Computed values

PBE0-D3(BJ)//ωB97X-D3(BJ) gives ion-pair production in the gas phase (e + GeF(NH2)3 → GeF(NH2)2⁺ + NH2⁻ + e) (remark: not checked against measurements) a 0 K thermochemical threshold energy of 10.24 eV.

ωB97M-V//ωB97X-D3(BJ) predicts that the gas-phase dissociative electron attachment e⁻ + Mo(tBu)F5 → MoF5⁻ + tBu (remark: not checked against measurements) has a 0 K thermochemical threshold energy of -2.47 eV.

PBE0-D3(BJ)//ωB97X-D3(BJ) gives the gas-phase electron-impact dissociative ionization AlCl2(NC4H8) + e⁻ → NC4H8⁺ (rearranged) + AlCl2 + 2e⁻ (ligand: pyrrolidino) (remark: not checked against measurements) a 0 K thermochemical threshold energy of 9.02 eV.

PBE0-D3(BJ)//ωB97X-D3(BJ) gives the electron-impact fragmentation of BCl(NH2) gas into the cation B(NH2)⁺ and the atomic anion Cl⁻ (remark: not checked against measurements) a 0 K thermochemical threshold energy of 9.28 eV.

B2GP-PLYP-D3(BJ)//ωB97X-D3(BJ) gives the gas-phase dissociative electron attachment e⁻ + GaH2Me → GaHMe + H⁻ (remark: not checked against measurements) a 0 K thermochemical threshold energy of 2.85 eV.

B2GP-PLYP-D3(BJ)//ωB97X-D3(BJ) predicts that the gas-phase ion-pair formation e⁻ + SiMe2(nPr) → SiMe2⁻ + nPr⁺ (rearranged) + e⁻ (remark: not checked against measurements) has a 0 K thermochemical threshold energy of 9.31 eV.

r²SCAN-D4//ωB97X-D3(BJ) predicts that the gas-phase dissociative electron attachment e⁻ + ZnEtI → ZnI⁻ + C2H5 (remark: not checked against measurements) has a 0 K thermochemical threshold energy of 0.38 eV.

ωB97M-V//ωB97X-D3(BJ) predicts that the gas-phase dissociative ionization e⁻ + GeEtCl → GeCl⁺ + C2H5 + 2 e⁻ (remark: not checked against measurements) has a 0 K thermochemical threshold energy of 9.84 eV.

B2GP-PLYP-D3(BJ)//ωB97X-D3(BJ) gives the gas-phase dissociative ionization e⁻ + InCl2(OSiMe3) → InCl2 + OSiMe3⁺ (rearranged) + 2 e⁻ (remark: not checked against measurements) a 0 K thermochemical threshold energy of 9.69 eV.

r²SCAN-D4//ωB97X-D3(BJ) predicts that the gas-phase electron-impact dissociative ionization SnF4(CO) + e⁻ → CO⁺ + SnF4 + 2e⁻ (remark: not checked against measurements) has a 0 K thermochemical threshold energy of 14.12 eV.

r²SCAN-D4//ωB97X-D3(BJ) gives dissociative electron capture by FeI yielding Fe⁻ + I in the gas phase (remark: not checked against measurements; includes a large, rough spin-orbit shift; a ground state's spin is unsure) a 0 K thermochemical threshold energy of 2.12 eV.

CCSD(T)//ωB97X-D3(BJ) gives the gas-phase DEA reaction PH2Cl + e⁻ → PH2⁻ + Cl (remark: not checked against measurements) a 0 K thermochemical threshold energy of 2.03 eV.

CCSD(T)//ωB97X-D3(BJ) gives the gas-phase dissociative ionization e⁻ + TeMe(SiH3) → Te(SiH3)⁺ + CH3 + 2 e⁻ (remark: not checked against measurements) a 0 K thermochemical threshold energy of 10.67 eV.

B2GP-PLYP-D3(BJ)//ωB97X-D3(BJ) predicts that the gas-phase dissociative electron attachment e⁻ + WMe4 → WMe3 + CH3⁻ (remark: not checked against measurements) has a 0 K thermochemical threshold energy of 3.05 eV.

CCSD(T)//ωB97X-D3(BJ) gives electron-impact cracking of BCl3(PH3) gas to BCl2(PH3)⁺ + Cl + 2e⁻ (remark: not checked against measurements) a 0 K thermochemical threshold energy of 10.56 eV.

r²SCAN-D4//ωB97X-D3(BJ) predicts that electron-impact cracking of AlFCl gas to AlCl⁺ + F + 2e⁻ (remark: not checked against measurements) has a 0 K thermochemical threshold energy of 13.88 eV.